formula	space group	system	theory	result	measured
Sr2ZnSb2	Ibam	Ge substituting for Sb, 1 in 12	r2SCAN	length of lattice vector a 6.899 angstrom; unit-cell parameter b 13.58 angstrom; c-axis lattice parameter 6.752 angstrom; average nearest-neighbor distance at the 2-coordinate dopant site 2.535 angstrom; volumetric strain based on volume per atom -1.119 %	-
Mg2Zn2Se3Te	Cm, No. 8	-	HSE06	length of lattice vector a 13.87 angstrom; unit-cell parameter b 4.209 angstrom; c-axis lattice parameter 7.309 angstrom; ρ 4.294 g/cc; mean nearest-neighbour distance 2.523 angstrom; β (conventional cell) 99.68 °	-
Ta3B2	P4/mbm	-	r2SCAN	length of lattice vector a 6.188 angstrom; c-axis lattice parameter 3.290 angstrom	a = 6.184 Å (U3Si2 type)
FeIr4ZnGa2	P4/mmm, No. 123	germanium incorporated on the gallium sublattice (site 1 of 2), site fraction 1/8	PBEsol	length of lattice vector a 4.244 angstrom; c-axis lattice parameter 5.987 angstrom; average nearest-neighbor distance at the 8-coordinate dopant site 2.582 angstrom; volumetric strain based on volume per atom 0.094 %	-